Simulation summary

| compound | symmetry | case | method | remark | density of states within about 0.4 eV of the Fermi level [states/eV per atom] |
|---|---|---|---|---|---|
| Cu3Au | P63/mmc | - | LDA | - | 0.327 |
| RuSrP | P4/nmm | neutral vacant strontium site, 24-atom cell | HSE06 | - | 0.406 |
| W2Ti | I4/mmm | neutral antisite tungsten on the titanium sublattice, 27-atom cell | r2SCAN | - | 0.869 |
| GaRu5Ti4 | P4/mmm | aluminum at the gallium position, 1 in 4 | HSE06 | - | 0.187 |
| PdBaP | P-6m2 | - | r2SCAN | doubtful | 0.689 |
| In5Ti2 | P4/mbm | - | LDA | - | 0.695 |
| Ga4ZnAu3La2 | P-4m2 | neutral antisite lanthanum on the gold sublattice (4-fold site), 30-atom cell | PBEsol | - | 0.464 |
| V2Zr4C3N3 | P3m1 | nickel at the vanadium position (next to 3 C and 3 N), 1 in 6 | r2SCAN | - | 0.342 |